First-principles data

* tetragonal CaTi2Ir3 (P4/mmm): SevenNet-0 (machine-learned potential) volume 16.9 Å³/atom
* hexagonal SrZnSi (P6_3/mmc): TM density of states within about 0.2 eV of the Fermi level 0.238 states/eV per atom
* NbW (Fd-3m), -2% uniaxial strain along [001]: PBEsol+DMFT theoretical band gap 0.00 eV
* WPt5 (P-62m), +2% uniaxial strain along [1-100]: DFT (r2SCAN) density of states within about 0.2 eV of the Fermi level 1.024 states/eV per atom, energy relative to the unstrained cell 4.584 meV/atom, uniaxial stress, positive in tension 4.653 GPa
* monoclinic PbMgZn2Se2Te2 (Cm): B1WC theoretical smallest direct gap 2.227 eV
* trigonal Lu5YO9 (P3m1), in the La5YO9 lattice: HSE06+BSE refractive index at 589 nm with excitons 2.192
* BaScLiSSe2 (Cmcm), +2% biaxial strain in the (100) plane: PET-MAD-S 1.6 (machine-learned potential) energy relative to the unstrained cell 5.955 meV/atom, mean in-plane stress, positive in tension 1.995 GPa
* hexagonal Fe3Zn (P-6m2): MACE-MPA-0 (machine-learned potential) elastic constant C11 91.72 GPa, elastic constant C12 159.5 GPa, elastic constant C13 48.33 GPa, elastic constant C33 200.4 GPa, elastic constant C44 25.16 GPa
* monoclinic InGa3S4Te2 (Cm): DFT-PBEsol mean electronic relative permittivity 6.713, long-wavelength refractive index (mean over directions) 2.591
* tetragonal AlLaZnIn2 (I4mm): DFT (r2SCAN) resistivity times mean free path, ρλ (along c) 60.30 10⁻¹⁶ Ω m²
* AuSn (Pnma): DFT (LDA) density of states within about 0.2 eV of the Fermi level 0.440 states/eV per atom
* cubic Lu2Zr2S7 (Fd-3m): DFT (r2SCAN) volume 23.0 Å³/atom
* cubic Na2PdH6 (Fm-3m), uniaxially strained by +1% along [001]: HSE06+BSE binding energy of the lowest direct exciton 0.778 eV, energy of the lowest bright exciton 4.193 eV, refractive index at 589 nm with excitons 2.186
* orthorhombic Mg3CaO4 (Cmmm): DFT-PBEsol formation energy -2.78 eV/atom
* trigonal LaMgNi2Ga2 (P-3m1), under an applied pressure of 6 GPa: BLYP volume 17.9 Å³/atom
* rhombohedral ordered Cd0.25Zn0.75S (R3m), under an applied pressure of 1.5 GPa: DFT-PBEsol volume 20.1 Å³/atom
* LiCa2AgBr6 (R3): DFT (r2SCAN) static dielectric constant 8.6
* orthorhombic CsYZnSe3 (Cmcm), in the CsYCdSe3 lattice: DFT-PBEsol theoretical band gap 2.12 eV; vs expt.: unstrained CsYZnSe3 (orthorhombic, Cmcm): band gap = 2.29 eV (single crystal, (001) face)
* monoclinic Ba2SrPbTe4 (P2/m): DFT-PBEsol bulk modulus 36 GPa
* RbMgH2F (P4/mmm): DFT-PBEsol elastic constant C13 28.06 GPa, elastic constant C33 109.5 GPa, elastic constant C44 43.03 GPa, Poisson's ratio (Hill average) 0.187, longitudinal speed of sound in a polycrystal 5.364 km/s, transverse speed of sound in a polycrystal 3.328 km/s
* orthorhombic RbSi2N2I3 (Pmmn): DFT-PBEsol formation energy -0.33 eV/atom
* tetragonal PbSi6C7 (I-4m2): rev-vdW-DF2 (remark: doubtful: it includes the strain energy of another functional's geometry) formation energy 0.05 eV/atom
* orthorhombic Ca2Co4B4ON (Cmmm), uniaxially strained by +1.2% along [100]: CHGNet 0.3.0 (machine-learned potential) lowest optical phonon at the zone centre (negative if imaginary) -140.5 cm⁻¹
* orthorhombic ordered Cd0.75Zn0.25Te (Amm2), uniaxially strained by +3% along [100]: vdW-DF-C09 energy relative to the unstrained cell 3.164 meV/atom, uniaxial stress, positive in tension 1.067 GPa
* CaIrAs (P-6m2): RPA@r2SCAN formation energy -0.68 eV/atom
* monoclinic BaScCuTe3 (P2_1/m): DFT (r2SCAN) theoretical band gap 0.38 eV
* Hf2RhZn (Fm-3m): DFT-PBEsol bulk modulus 156 GPa
* K2NiF4-type Ca2SiO4: SOGGA theoretical smallest direct gap 5.021 eV
* orthorhombic ZrMo3C2N2 (Pmmm): TM (remark: doubtful: it includes the strain energy of another functional's geometry) formation energy -0.42 eV/atom
* hexagonal Hf2ZnN (P6_3/mmc), under an applied pressure of 4.5 GPa: DFT-PBEsol volume 14.8 Å³/atom
* YScC (P2/m), +2.4% uniaxial strain along [010]: hybrid DFT (HSE06) lowest optical phonon at the zone centre (negative if imaginary) 117.7 cm⁻¹
* trigonal BeZn2Te3 (P3m1): HSEsol theoretical smallest direct gap 2.746 eV